| compound | space group | case | method | remark | result |
|---|---|---|---|---|---|
| As1 In1 | F-43m | shear displacement of 1/6[11-2] across the (111) slip plane, in the glide set, with 10×10²⁰ free holes per cm³ | LDA on r2SCAN geometries | not checked against measurements | unstable stacking fault energy γ_usf with relaxation only normal to the slip plane 910 mJ/m²; γ-surface energy at the full slip vector, atoms relaxed only perpendicular to the slip plane 33.4 mJ/m² |
| TiN | Fm-3m | randomly placed Al atoms on Ti sites, 5.8 per 100 lattice sites, or 12% of the Ti sites | LDA on PBEsol geometries | - | g(EF), electronic density of states per atom at the Fermi level 0.37 states/(eV atom) |
| a-Si3N4 with 4.3 NH2/nm² and 4.3 NH/nm² | - | O atom (bonded to O, and to N of the surface) of intact adsorbed O3, coverage 0.86 per nm² | r2SCAN ΔSCF on r2SCAN+rVV10 geometries | its lab check passed, but had no case like this; one small patch, and a learned potential made the glass; the surface is metastable, as it has a lower form; at best metastable, as a reacted form is lower; less sure, as electrons probably drifted into a level that the hole pulls down | BE(O 1s) relative to E_vac of the surface prior to adsorption (single-line experimental calibration) 537.30 eV |
| gaseous AlMe2(NMe2) | - | name: (dimethylamido)dimethylaluminium | ωB97X-D3(BJ) | - | distance from central Al to ligand C 1.955 Å; aluminum–nitrogen distance 1.781 Å; angle between two Al–C bonds 125 deg; C–Al–N valence angle 118 deg |
| amorphous InGaZnO_x (In/Ga/Zn molar ratio 2/1/1) | - | O atom (bonded to 3 In and 1 Zn; 3.80 Å from the defect) at interstitial H (charge +1; as a hydroxyl; nearest metals Zn at 2.2 Å, Ga at 2.4 Å, Zn at 2.4 Å, In at 2.6 Å and In at 2.8 Å) | HSE06 on r2SCAN geometries | such values missed their lab check; a learned potential made the glass | ¹⁷O C_Q -4.31 MHz |
| defect complex V_O + 2 H near the heterointerface of an amorphous Al2O3 film on amorphous InGaZnO4 | - | 2.0 Å into the amorphous Al2O3 from interface 1 | DFT-r2SCAN | one site in one model; the passivant doesn't stay bonded at the defect; its depth differs with its charge; this method missed its lab check | relaxed O-H bond length, charge +4 0.998 Å; harmonic ν(O-H) at charge state +4 3041 cm^-1; O-H stretch wavenumber with anharmonic correction, charge +4 2654 cm^-1; harmonic ω(O-D) at charge state +4 2214 cm^-1; anharmonic ν(O-D), q = +4 2013 cm^-1 |
| reaction Al(N(CH3)2)(Cp)* → Al(Cp)* + N(CH3)2* on Al-terminated θ-CuAl2(001) | - | - | harmonic transition-state theory on RPBE//rev-vdW-DF2 | - | log10(kf/s⁻¹) at 200 °C 6.3; log10(kf/s⁻¹) at 300 °C 7.6; log10(kf/s⁻¹) at 400 °C 8.5; log10 of the reverse reaction rate per site in s⁻¹ at unit coverages and 300 °C 8.7 |
| the gas-phase dissociative electron attachment e⁻ + SiCl2(OMe) → SiCl(OMe)⁻ + Cl | - | - | B2GP-PLYP-D3(BJ)//ωB97X-D3(BJ) | not checked against measurements | thermochemical threshold Eth(0 K) 2.29 eV |
| perovskite-type SrTiO3 in which barium replaces 7 of the strontium atoms in 8 formula units | - | one quasi-random cell, stress-free, space group R3m | HSE06 on r2SCAN+rVV10 geometries | not checked against measurements | calculated band-gap energy 3.81 eV |
| Se1 Zn1 | - | F substituting for Se | DD-RSH-CAM | this method missed its lab check | maximum stable charge state 1 e; minimum stable charge state -1 e |
| InGaZnO4 quenched into the amorphous state at 3 K ps⁻¹ | - | O atom (neighbours Zn at 2.00 Å (which has 4 O), Zn at 2.01 Å (5 O), Zn at 2.07 Å (4 O), In at 2.18 Å (5 O); 2.35 Å from the defect) at interstitial H (charge 0; as H on metal; nearest metals Zn at 1.7 Å, Zn at 1.7 Å, Ga at 2.8 Å, In at 3.1 Å and In at 3.2 Å) | DFT-r2SCAN | a learned potential made the glass; the structure isn't a minimum in HSE06; this form is never the stable one in HSE06 | Fermi contact coupling A_iso of ¹⁷O -47.0 MHz; smallest-magnitude principal value of the ¹⁷O hyperfine tensor -18.0 MHz; oxygen-17 principal hyperfine parameter A of intermediate magnitude -18.0 MHz; ¹⁷O hyperfine coupling Azz (largest-magnitude principal value) -106 MHz |
| 180° DW on (010) in o-HfO2 (Pca21) | - | with the tetragonal pattern reversed and the polar layers in register, which is locally Pbca, strained across the polar axis by 0% along a and +1.5% along b | DFT-r2SCAN | not checked against measurements | areal energy density of the domain wall -12.5 mJ/m²; barrier for the whole wall to move one step with oxygen crossing the cation plane 259.9 mJ/m²; ΔP across the wall, with O crossing the cation plane 139.5 μC cm⁻² |
| reaction CoCp(CO)2* → Co(cyclo[CCHCHCHCH])(CO)2* + H* on Si-terminated CoSi2(111) precovered with 1.3 Co(Cp) per nm² | - | 1.49 nm² cell | r2SCAN+rVV10//rev-vdW-DF2 | this method puts whole depositions too far uphill; an adsorbed state may be short-lived | ΔE of reaction with adsorbates at infinite separation -0.23 eV |
| BeH + H channel of gas-phase BeH2 dissociation | - | - | PBE0-D3(BJ)//ωB97X-D3(BJ) | not checked against measurements | bond dissociation energy D_0 3.76 eV |
| isolated Si adatom on C49-phase TiSi2(001) with mixed Si/Ti termination | - | ideal cut | DFT-r2SCAN | not checked against measurements; this ideal face wouldn't be stable in equilibrium | attempt frequency ν0 (Vineyard) along [100] 16 THz; magnitude of the imaginary mode frequency at the saddle point for the hop along [100] 1.0 THz |
| polar orthorhombic (Pca21) ZrO2 with In on 6.25% of the cation sites and compensating vacancies on 1.56% of the O sites | - | stress-free, one quasi-random Zr30In2O63 cell | DFT-r2SCAN | - | εr^S (static, mean) 25.4; static dielectric tensor component ε11 at fixed strain, with 1 along the long axis a 21.3; constant-strain static dielectric constant, b-axis component 26.9; clamped static relative permittivity along the polar axis c 28.2 |
| α-In2Se3-structured Ga2Se3 single layer | - | at -2% biaxial strain, relaxed from a polar start, fourfold metal below and sixfold above | HSE06 on r2SCAN+rVV10 geometries | not checked against measurements | calculated band-gap energy 1.83 eV |
| single platinum atom supported on bare α-Al2O3(0001) | - | unreacted with the surface | HSE06+D3(BJ)//r2SCAN+rVV10 | the same calculation in r2SCAN+rVV10 missed its lab check | Eb = E_slab + E_atom − E_slab+atom 2.24 eV |
| clean Ru(0001) | - | reaction [C5H6O2]H* + Hf(OtBu)4 → [C5H6O2]Hf(OtBu)3* + tBuOH (Hf(OtBu)4 = tetrakis(tert-butoxo)hafnium) at a full inhibitor layer of acetylacetone (enol) (bound by Hacac → C5H7O2* + ½ H2; 2.5 per nm²), less one molecule per cell,, 1.57 nm² cell | rev-vdW-DF2//r2SCAN+rVV10 | not checked against measurements; an unconfirmed saddle | TS energy relative to separated reactants -0.20 eV; energy barrier with respect to the adsorbed state 0.86 eV |
| amorphous In-Ga-Zn oxide (In:Ga:Zn = 3:1:2) | - | O atom (bonded to 3 In and 1 Zn; 3.07 Å from the defect) (the highest in coupling of 3 such) at interstitial H (charge -1; as a hydroxyl; nearest metals Zn at 2.3 Å, Zn at 2.5 Å, In at 2.6 Å, In at 2.6 Å and In at 2.9 Å) | HSE06 on r2SCAN geometries | such values missed their lab check; a learned potential made the glass; it may ionize in a larger cell; metals trap two of the electrons, and in HSE06 such forms are almost never as stable as charge +1 | ¹⁷O C_Q 4.35 MHz |
| Mo | - | Cd at a substitutional site | DFT-r2SCAN | the same calculation in PBEsol missed its lab check | V_rel 3.0 Å3; dE_f/dε for biaxial strain in the (110) plane, tension positive -56 meV/%; strain coefficient of the formation energy for uniaxial stress along [100], tension positive -26 meV/% |
| gaseous HfBr(NMe2)3 | - | name: bromotris(dimethylamido)hafnium | ωB97M-V without VV10//ωB97X-D3(BJ) | - | magnitude of the dipole moment 3.19 D |
| amorphous SiO2 with 4.1 OH/nm² | - | reaction O-H* + Ru(EtCp)2 → O-Ru(EtCp)* + EtCpH (Ru(EtCp)2 = bis(ethylcyclopentadienyl)ruthenium) at a full inhibitor layer of CF3COOH (bound by CF3COOH + OH* → C2O2F3* + H2O; 3.4 per nm²), less one molecule per cell,, 1.45 nm² cell | rev-vdW-DF2//r2SCAN+rVV10 | not checked against measurements; one patch of a glass that a learned potential made; the slab has a lower form | energy change of reaction from isolated reactants to adsorbed products 1.19 eV |
| IrF6* + SiH3* → IrF5* + SiH3F* on the Si-terminated IrSi(011) surface (b < a < c) | - | - | optB88-vdW//rev-vdW-DF2 | this method puts whole depositions too far uphill | ΔE of reaction with adsorbates at infinite separation -1.10 eV |
| single W adatom on Cl-terminated Si(111) (one Cl per surface Si atom) | - | - | HSE06+D3(BJ)//r2SCAN+rVV10 | the same calculation in r2SCAN+rVV10 missed its lab check on metal adatoms | adsorption energy referenced to the isolated gas-phase atom (negative if bound) -4.223 eV |
| Ga1 N1 | - | H–vacancy complex (H_{i}–Va_{Ga}), charge -2 | DFT-r2SCAN | such values missed their lab check | N 1s binding energy shift relative to defect-free bulk in the initial-state approximation (single atom 1.5 Å from the defect centre) -0.50 eV; initial-state N 1s BE shift vs. the perfect crystal (avg. of 3 atoms, 2.3 Å from defect center) -2.11 eV; N 1s binding energy shift relative to defect-free bulk in the initial-state approximation (single atom 3.1 Å from the defect centre) -0.75 eV |
| additional titanium atom in the amorphous Ti42Si8N50 matrix | - | relaxed from the largest voids, mean over sites | RPBE on r2SCAN geometries | the same calculation in r2SCAN missed its lab check; a learned potential made the glass; single hops understate the barrier to diffusion | single-hop diffusion barrier, easiest hop 1.40 eV; dissolution energy at the saddle point of the lowest-barrier hop, relative to bulk Ti 0.14 eV |
| a-GaZnO (Ga:Zn = 1:5) | - | O atom (bonded to 1 Ga and 2 Zn; 3.79 Å from the defect) at an O vacancy holding two H (charge 0; as two H on metals; the missing O was bonded to 4 Zn; nearest metals Zn at 1.7 Å, Zn at 1.8 Å, Zn at 2.8 Å, Zn at 2.9 Å and Zn at 3.7 Å) | HSE06 on r2SCAN geometries | such values missed their lab check; a learned potential made the glass | ¹⁷O C_Q 5.77 MHz |
| clean Rh(111) | - | Cl atom (in ClIn; bonded to In) of reacted InCl3 (split into ClIn (on Rh) and 2 × Cl (on Rh)), coverage 1.01 per nm² | r2SCAN on r2SCAN+rVV10 geometries | other products may be lower; a charge-transfer final state, so the main line may lie higher | atoms-in-molecules (AIM) charge on Cl with the core vacancy present and its charge counted 0.04 e; screening electrons gained by the adsorbate with the core hole (Bader count, which overstates charge transfer) 0.83 |
| aqueous cleavage of the Si-F bond of Si(OSiH3)2(OH)-F (a cluster model of fluorinated SiO2) by acid hydrolysis with H3O⁺ | - | 3 further explicit waters, etchant at 1 mol/L, associative path | LC-ωPBE-D3(BJ)/SMD//B3LYP-D4 | this method missed its lab check; probably too high, as the hydronium must stay beside the bond | Gibbs free energy barrier at 25 °C (largest rise from the reactants or any preceding minimum) 92.3 kJ mol⁻¹; log10 of the pseudo-first-order Eyring rate constant per bond in s⁻¹ at 25 °C and 1 mol/L etchant -3.4 |
| 4H-SiC(0001), with one H on each top Si atom, after adsorbing 24.4 O per nm² | - | 0.98 nm² cell | r2SCAN+rVV10 | a rebuilt layer, which a real surface needn't reach; on the hexagonally stacked one of this polytype's two terraces; this method missed its lab check on level shifts | shift of the vacuum level from the unmodified surface, relative to the potential deep in the slab -0.41 eV |
| amorphous SiO2 with one OH group per six Si atoms (Si36O75H6 model) | - | reaction Si-OH + NH3 → Si-NH2 + H2O of one molecule with one Si-OH bond, at one 1.61 Å bond picked as typical, with the attacked Si bonded to 4 O, and the leaving O to 1 H and 1 Si at an angle of 123° to the bond, before the molecule comes | r2SCAN+rVV10 | the glass is a bond-switching model | q_Bader(attacked Si) 3.26 e; atoms-in-molecules (AIM) net charge of the leaving oxygen -1.47 e |